Computed values

MnAlB (C2/m), +3.6% biaxial strain in the (001) plane, other dimensions held | HISS | theoretical smallest direct gap 0.992 eV | energy relative to the unstrained cell 38.87 meV/atom | mean in-plane stress, positive in tension 15.84 GPa
LiZnSeH (R-3m) | HSE06 | theoretical smallest direct gap 3.443 eV
KHCl2 (P21/m) | HSE06 | theoretical smallest direct gap 6.736 eV
Mg2Cd3Se3Te2 (R3m), -4.5% (10-10) biaxial strain, out-of-plane dimension fixed | LDA | theoretical smallest direct gap 0.253 eV
K2Cd2STeSe (Cm), +0.75% (001) biaxial strain | HSE06 | theoretical smallest direct gap 2.192 eV | energy relative to the unstrained cell 0.228 meV/atom | mean in-plane stress, positive in tension 0.244 GPa
ScSn2TaO6 (Fm-3m) | vdW-DF-C09 | theoretical smallest direct gap 1.839 eV
LiSeAsS (Cm) | PBEsol+D3(BJ) | theoretical smallest direct gap 0.670 eV
CaSn2S3 (P-3m1), at 3 GPa | r²SCANh+SOC | theoretical smallest direct gap 0.851 eV | median energy of the optical transitions 3.976 eV
Cu2InGaO4 (P-6m2) | HSE06 | theoretical smallest direct gap 2.925 eV | hole mass (harmonic mean over directions) 2.691 m_e
C22H17N (C2), P = 2 GPa | r²SCAN+D3(BJ)-ATM | theoretical smallest direct gap 2.909 eV
Rb2PtF6 (P-3m1) | HSE06@PBE | theoretical smallest direct gap 4.828 eV
CsCaSbCl6 (P312), +1% (0001) biaxial strain, out-of-plane dimension fixed | DD-r²SCANH | theoretical smallest direct gap 6.030 eV | median energy of the optical transitions 10.79 eV